vysotskite (palladium sulfide), Pd(i) migration, ion charge: 2, path: the easiest by HSE06 on a learned potential's paths → migration energy 0.70 eV
Zr6CN (space group P-31c), (2-1-12) surface, ending in half a plane of C over 2 Zr by r²SCAN → work function φ 3.68 eV